Simulation summary

Ni2HfMnO6 (R3) by PET-OMat-S (machine-learned potential) (remark: not the ground state) => frequency of the lowest Γ-point optical mode (negative values denote imaginary frequencies) 149.4 cm-1
ZrN (zirconium mononitride) (P6₃/mmc) by r²SCAN => frequency of the lowest Γ-point optical mode (negative values denote imaginary frequencies) 174.4 cm-1
GeO₆SiSn (P2) by rigid-ion Morse (force field) => frequency of the lowest Γ-point optical mode (negative values denote imaginary frequencies) -38.50 cm-1
TiMoN2 (P-3m1) by PET-OMat-S (machine-learned potential) => frequency of the lowest Γ-point optical mode (negative values denote imaginary frequencies) 191.8 cm-1
tetragonal PbTiO3 (P4mm), -1.6% uniaxial strain along [001] by PET-OMat-S (machine-learned potential) => frequency of the lowest Γ-point optical mode (negative values denote imaginary frequencies) 94.68 cm-1
GeO₈SiSn₂ (Immm) by MACE-MPA-0 (machine-learned potential) => frequency of the lowest Γ-point optical mode (negative values denote imaginary frequencies) 103.1 cm-1
AsN₃Nb₂Ta₂ (C2) by PET-OMAD-S (machine-learned potential) => frequency of the lowest Γ-point optical mode (negative values denote imaginary frequencies) 122.5 cm-1
trigonal tellurium by PBE+D3(BJ) => frequency of the lowest Γ-point optical mode (negative values denote imaginary frequencies) 82.25 cm-1
AsGaNSc (P3m1) by PET-MAD-S 1.6 (machine-learned potential) => frequency of the lowest Γ-point optical mode (negative values denote imaginary frequencies) 119.1 cm-1
AlBiO₆Sc₂ (P-6m2) by SevenNet-0 (machine-learned potential) => frequency of the lowest Γ-point optical mode (negative values denote imaginary frequencies) -241.0 cm-1
ordered ZnSe₀.₂₅Te₀.₇₅ (Pm) by MACE-MPA-0+D3(BJ) (machine-learned potential) => frequency of the lowest Γ-point optical mode (negative values denote imaginary frequencies) 35.31 cm-1
AsCuRh (P-62m) by PET-OMat-S (machine-learned potential) => frequency of the lowest Γ-point optical mode (negative values denote imaginary frequencies) 81.00 cm-1